formula, symmetry, case, method, remark, result
K₂WOCl₅, "I4mm, no. 107", -, MACE-MPA-0 (machine-learned potential), without LO-TO splitting, highest zone-center phonon frequency 848 cm-1
Sn₂TaNbO₇, "Cm, no. 8", -, SevenNet-l3i5 (machine-learned potential), -, formation energy -2.1 eV/atom
SrCaPtZn, F-43m, -, DFT-HSE06, -, formation energy -0.5 eV/atom
Hf2Cd, I4/mmm, on the lattice of Hf2Sb, r2SCAN+SOC, -, density of states within about 0.2 eV of the Fermi level 0.901 states/eV per atom; mean Fermi velocity 3.827 10⁵ m/s